DFT (LDA) gives Sb4SeS3I4 (Pm) (remark: doubtful) a harmonic mean of the directional hole effective masses of 0.990 m_0.

DFT (LDA) predicts that monoclinic ScInSi2O7 (C2) has a harmonic mean of the directional hole effective masses of 2.215 m_0.

optB86b-vdW predicts that monoclinic InAlGa4N6 (Cm) has a harmonic mean of the directional hole effective masses of 0.497 m_0.

PBEsol+D3(BJ) gives tetragonal GaAl4P5 (I-4) a harmonic mean of the directional hole effective masses of 0.312 m_0.

DFT (r2SCAN) predicts that SrPbLa4O8 (Amm2) has a harmonic mean of the directional hole effective masses of 2.461 m_0.

revTPSS gives orthorhombic Sc3InAlN5 (Imm2) a harmonic mean of the directional hole effective masses of 0.464 m_0.

DFT-PBE gives orthorhombic Al4Ta3NbO16 (Immm) a harmonic mean of the directional hole effective masses of 1.647 m_0.

rev-vdW-DF2 predicts that rhombohedral Sb2S3 (R-3m) (remark: doubtful: the gap is so narrow that the bands may be inverted) has a harmonic mean of the directional hole effective masses of 0.311 m_0.

r2SCAN+rVV10 gives W2MoS3Se3 (Cm) a harmonic mean of the directional hole effective masses of 0.695 m_0.

DFT-PBE predicts that an atomically thin sheet of rhombohedral Ga2TeSe (R3m) (3-layer slab) has a harmonic mean of the directional hole effective masses of 1.188 m_0.

DFT-PBEsol gives BaPbF2ClI (Pm) (remark: doubtful) a harmonic mean of the directional hole effective masses of 1.060 m_0.

GFN1-xTB (tight binding) predicts that a sheet of ZrPt2Se2S4 has a harmonic mean of the directional hole effective masses of 1.377 m_0.

DFT-PBEsol predicts that monoclinic AlIn5P3As3 (Cm) (remark: doubtful: the gap is so narrow that the bands may be inverted) has a harmonic mean of the directional hole effective masses of 0.063 m_0.

DFT-PBE predicts that triclinic ZrTi2Si3O12 (P1) (remark: doubtful) has a harmonic mean of the directional hole effective masses of 3.096 m_0.

DFT-PBEsol predicts that an atomically thin sheet of epsilon-MoO3 (2-layer slab) has a harmonic mean of the directional hole effective masses of 1.177 m_0.

BLYP gives trigonal YScInN3 (P3m1) (remark: doubtful) a harmonic mean of the directional hole effective masses of 0.567 m_0.